Simulation summary

1. amorphous mixed oxide of indium, gallium and zinc in the atomic proportions 2:1:3, O atom (bonded to 2 Ga and 1 Zn at 1.82 to 1.94 Å), sample 3, generated by quenching, no defect introduced: HSE06 on r²SCAN geometries (remark: such values missed their lab check; a learned potential made the glass) NQCC C_Q for ¹⁷O 5.37 MHz
2. amorphous mixed oxide of indium, gallium and zinc in the atomic proportions 1:1:4, O atom (bonded to 4 Zn; to 3 Zn without the defect; 3.91 Å from the defect) at an O vacancy with one H 2.9 Å away (charge -1; as H on metal; the missing O was bonded to 4 Zn; the metals nearest to the vacant site are Zn at 1.1 Å, Zn at 1.6 Å, Zn at 2.2 Å, Zn at 3.2 Å and Zn at 3.3 Å): r2SCAN (remark: such values missed their lab check; a learned potential made the glass; metals trap two of the electrons, and in HSE06 such forms are almost never as stable as charge +1; includes a lasting rearrangement of the glass) NQCC C_Q for ¹⁷O 1.34 MHz, quadrupolar asymmetry 0.61